With DFT-HSE06, we obtain for a vanadium-for-La substitution in hexagonal La2O3 in P-3m1, trigonal (in its lowest form at each charge) (remark: not checked against measurements) a transition level above valence band (+1/0) of 3.02 eV, a pressure coefficient of the transition level's height above the valence band (+1/0) of -18 meV/GPa and a pressure coefficient of the transition level's depth below the conduction band (+1/0) of 23 meV/GPa. With DFT-HSE06, we obtain for substitutional NH at the Se site in a freestanding InSe monolayer (remark: the defect holds the carrier little better than the perfect sheet does; such values missed their lab check) a transition level above valence band (+1/0) of -0.23 eV, a transition level below conduction band (+1/0) of 2.50 eV and a transition level relative to the vacuum level (+1/0) of -6.66 eV.